First-principles data

[r2SCAN+rVV10] monoclinic AuTaWTe4I in C2/m, No. 12, spin-restricted: ρ_calc = 8.82 g/cm^3, crystal binding energy relative to isolated atoms = 4.17 eV atom⁻¹, Fermi-level density of states = 0.275 per eV per atom
[DFT (r2SCAN)] rhombohedral ZnWSiN4 in R-3, No. 148: ρ_calc = 6.07 g/cm^3, decomposition energy (negative if stable) = 150 meV atom⁻¹, crystal binding energy relative to isolated atoms = 5.36 eV atom⁻¹